Computed values

## Ca3La3CoBi2 (space group P-62m)
r2SCAN meta-GGA results
largest atomic magnetic moment: 1.56 μ_B
μ_0M_s: 0.04 T
unsigned degree of spin polarisation at EF: 33 %
energy advantage of parallel spin alignment over the best alternative arrangement: 1 meV per magnetic atom

## monoclinic Mo2S3 (space group No. 11)
r2SCAN meta-GGA results
remark: the magnetic order is undecided
largest atomic magnetic moment: 0.09 μ_B
μ_0M_s: 0.02 T
unsigned degree of spin polarisation at EF: 30 %
energy advantage of parallel spin alignment over the best alternative arrangement: 4 meV per magnetic atom